Computed values

compound & system & functional & remark & reaction energy for initial slab + free projectile → relaxed slab + outgoing species at rest [eV] \\
\hline
hydroxylated monoclinic HfO2(-111), with 2.3 terminal OH, 2.3 bridging OH and 2.3 H2O per nm² & one impact of a neutral 50 eV Ar atom, incident along the normal, aimed at a point 0.1 Å from the highest Hf atom, on a line that passes 1.78 Å from O 1.0 Å below the top and 0.10 Å from Hf 2.1 Å below the top, slab at 0 K & r²SCAN & not checked against measurements; the pseudopotentials make the closest collision's repulsion too high; one trajectory, not a mean; too near zero to tell its sign & 0.09 \\